First-principles data

[LAK + Landauer transport] Ag segregated to the Σ11 (113)[1-10] symmetric tilt GB in face-centred cubic Ir, solute in place of Ir, solute density per area 2.72 nm⁻² (remark: the same calculation in r2SCAN missed its lab check on pure metals' clean boundaries; may not be converged): ΔRA relative to the clean boundary = 0.221 fΩ m², areal resistance = 0.520 fΩ m², mean probability of electron backscattering at the interface = 51.1 %, Landauer conductance per unit area = 0.9821 ×10¹⁵ S/m²
[r2SCAN + Landauer transport] Sn at the Σ5 (310)[001] symmetric tilt grain boundary in bcc Mo, substituting for Mo, 1.27 solute atoms per nm² (remark: this method missed its lab check on pure metals' clean boundaries; may not be converged): ΔRA relative to the clean boundary = 0.187 fΩ m², areal resistance = 0.855 fΩ m², mean probability of electron backscattering at the interface = 51.2 %, Landauer conductance per unit area = 0.5986 ×10¹⁵ S/m²
[LAK + Landauer transport] Ag_Ru substitution at the Σ3 (112)[1-10] STGB in CsCl-type RuAl, solute coverage 1.15 atoms/nm² (remark: the same calculation in r2SCAN missed its lab check on pure metals' clean boundaries; the solute hardly binds there; the solute's site lies off the boundary plane; may not be converged): ΔRA relative to the clean boundary = 0.034 fΩ m², areal resistance = 0.731 fΩ m², mean probability of electron backscattering at the interface = 49.9 %, Landauer conductance per unit area = 0.6827 ×10¹⁵ S/m²
[r2SCAN + Landauer transport] Al at the Σ5(001) twist GB in fcc Cu, solute in place of Cu, solute density per area 3.13 nm⁻² (remark: this method missed its lab check on pure metals' clean boundaries; may not be converged): ΔRA relative to the clean boundary = 0.040 fΩ m², areal resistance = 0.198 fΩ m², mean probability of electron backscattering at the interface = 18.0 %, Landauer conductance per unit area = 0.9081 ×10¹⁵ S/m²
[LAK + Landauer transport] solute N at the asymmetric Σ75 (3 -4 0)/(2 -11 10) interface between two CsCl-type NiAl grains misoriented by 52.2°, lowest-energy configuration from the search, coverage 3.25 nm⁻² (remark: the same calculation in r2SCAN missed its lab check on pure metals' clean boundaries; includes any change in the boundary's own structure; may depend on the cell's size; may not be converged): ΔRA relative to the clean boundary = 0.297 fΩ m²
[LAK + Landauer transport] boron at the symmetric [-111] tilt boundary Σ7 (321) of fcc rhodium, interstitial solute, areal density 3.7 nm⁻² (remark: the same calculation in r2SCAN missed its lab check on pure metals' clean boundaries; may not be converged): ΔRA relative to the clean boundary = -0.018 fΩ m², areal resistance = 0.476 fΩ m², mean probability of electron backscattering at the interface = 52.6 %, Landauer conductance per unit area = 1.103 ×10¹⁵ S/m²
[PBEsol + Landauer transport] Mn impurity at the hcp Ru (11-22)[1-100] symmetric tilt GB, solute in place of Ru, solute density per area 4.23 nm⁻² (remark: the same calculation in r2SCAN missed its lab check on pure metals' clean boundaries; the functionals differ widely on the added resistance; what a magnetic solute adds depends strongly on the functional; may not be converged): ΔRA relative to the clean boundary = 0.114 fΩ m², areal resistance = 0.507 fΩ m², mean probability of electron backscattering at the interface = 45.9 %, Landauer conductance per unit area = 0.9043 ×10¹⁵ S/m²
[LAK + Landauer transport] P solute at the bcc W Σ7 (321)[-111] STGB, interstitial solute, areal density 5.32 nm⁻² (remark: the same calculation in r2SCAN missed its lab check on pure metals' clean boundaries; may not be converged): ΔRA relative to the clean boundary = 0.81 fΩ m², areal resistance = 2.18 fΩ m², mean probability of electron backscattering at the interface = 61.3 %, Landauer conductance per unit area = 0.2808 ×10¹⁵ S/m²
[PBEsol + Landauer transport] H at the asymmetric 60° grain boundary (-9 3 4)/(-5 -1 20) in C11b MoSi2, lowest arrangement found, 3.32 solute atoms per nm² (remark: the same calculation in r2SCAN missed its lab check on pure metals' clean boundaries; the solute changed the boundary's structure; sensitive to the cell, as the crystal has few channels): ΔRA relative to the clean boundary = 8.2 fΩ m², areal resistance = 26.7 fΩ m², R̄ (incident from (-9 3 4) grain) = 77.0 %, R̄ (incident from (-5 -1 20) grain) = 81.1 %, Landauer conductance per unit area = 0.02966 ×10¹⁵ S/m²
[r2SCAN + Landauer transport] Cu substituting for Sc at the Σ11 (113)[1-10] symmetric tilt grain boundary in L12 Al3Sc, solute coverage 0.9 atoms/nm² (remark: this method missed its lab check on pure metals' clean boundaries; may not be converged): ΔRA relative to the clean boundary = -0.16 fΩ m², areal resistance = 1.58 fΩ m², mean probability of electron backscattering at the interface = 47.5 %, Landauer conductance per unit area = 0.3004 ×10¹⁵ S/m²